DFT results

With r²SCAN+rVV10, we obtain for CrThRuO₆ [P3̄1c, no. 163] an atomic volume of 12.4 Å3/atom.

Calculations on Al3VO6 [R3] with DFT-PBE yield a computed minimum vertical gap between the valence and conduction bands of 0.29 eV.

With r²SCAN+rVV10, we obtain for SrLaF5 [P4/mmm] an atomic volume of 13.6 Å3/atom.

As measured, LaMnAsO (P4/nmm) has a band gap of 1.1 eV (ZrCuSiAs type, approximate value). Calculations on ZrCuSiAs-type LaMnAsO with DFT-r2SCAN yield a computed minimum vertical gap between the valence and conduction bands of 1.25 eV.

With DFT (LDA), we obtain for Zr2Ni3Si [P63/mmc] (compare: mixture) a V_LDA of 13.39 Å3/atom and a LDA-calculated formation enthalpy ΔHf at 0 K of -0.702 eV per atom.

With r²SCAN+U, we obtain for NaCuNiF₆ [P312, no. 149] (remark: the magnetic order is undecided) a maximum magnetic moment on an individual atom of 1.77 μB, a magnetization of 0.42 T and a magnetic energy difference ΔE = E_other − EFM (lowest-energy other order) of 0.0 meV per magnetic atom.

With optB86b-vdW, we obtain for Lu₃YTeSe₅ [Cm, no. 8] a volumetric mass density of 6.73 g/cm³ and an energy relative to competing phases of 5 meV/atom.

With DFT-PBE, we obtain for Na₄SnSe₄ [P4̄2₁c, no. 114] an atomic volume of 28.0 Å3/atom.

Calculations on BaSb₂O₄ [C2/c, no. 15] with DFT-r2SCAN yield an E_form of -1.93 eV per atom.

Calculations on Li₅TlS₄ [Pmm2, no. 25] with DFT-r2SCAN yield an atomic volume of 19.0 Å3/atom.

Calculations on Na₂S₂O₇ (sodium pyrosulphate) [C2, no. 5] with DFT-r2SCAN yield a computed band gap of 5.95 eV.

Calculations on Ba₂Lu₂S₅ [Amm2, no. 38] with r²SCAN+rVV10 yield a net spin moment of 0.00 μB/atom.

With DFT-PBEsol, we obtain for HfZrNi₆ [P6₃/mmc, no. 194] a net spin moment of 0.00 μB/atom.

With r²SCAN+rVV10, we obtain for Ca₂CdSb₂ [Cmc2₁, no. 36] a rigidity modulus of 24 GPa and a Young's modulus E of 59 GPa.

Calculations on K₂MgCrF₆ [P4/mmm, no. 123] with r²SCAN+U yield an E_form of -3.22 eV per atom.

Calculations on Li₂Ag₄(CO₃)₃ [P1, no. 1] with r²SCAN+D4 yield an atomic volume of 11.4 Å3/atom.

Calculations on Ni₂Al₂O₅ [C2/m, no. 12] with DFT-r2SCAN yield a net spin moment of 0.00 μB/atom.

With DFT-r2SCAN, we obtain for NdCrOS [P4/nmm, no. 129] a volumetric mass density of 5.94 g/cm³.

With DFT-r2SCAN, we obtain for CaMg2Ni9 [R-3m] a computed band gap of 0.00 eV.

Calculations on NiRhAs [P4/nmm] with r²SCAN+rVV10 yield an E_form of -0.44 eV per atom.

With DFT-r2SCAN, we obtain for K₂Ca₃Ge₈ [Pm, no. 6] a net spin moment of 0.00 μB/atom.

Calculations on Ra₂SnCl₆ [P31m, no. 157] with DFT-r2SCAN yield an ion-clamped dielectric constant (r²SCAN) of 3.52.

With r²SCAN+U+rVV10, we obtain for MoN₂Cl₄ [I4/m, no. 87] an E_form of -0.63 eV per atom.

Calculations on Cr₂Pu₂S₅ [P2₁/m, no. 11] with DFT-r2SCAN yield an E_form of -1.47 eV per atom.